Simulation summary

r²SCAN gives CaZn3Al2 (P6/mmm) a reflectance (450 nm) of 69 %, a reflectance (550 nm) of 70 %, a reflectance (633 nm) of 66 % and a reflectance (650 nm) of 66 %.
r²SCAN gives Ca3Pt8Ag (R3m) a reflectance (450 nm) of 53 %, a reflectance (550 nm) of 58 %, a reflectance (633 nm) of 63 % and a reflectance (650 nm) of 64 %.